Computed values

Calculations on Ir on Si's site in 4H-SiC (P63mc) (4H polytype, charge 0, spin 1/2, on the hexagonal site of Si, about Cs symmetry) with r2SCAN on HSE06 geometries yield a net spin on all the C atoms of 0.41 electrons, a net spin on all the Ir atoms of 0.37 electrons and a net spin on all the Si atoms of 0.21 electrons.